Simulation summary

When hexagonal Zr<sub>6</sub>RuTeSe (P-6, hexagonal) is calculated with DFT-PBEsol, the theoretical E<sub>g</sub> is 0.0 eV.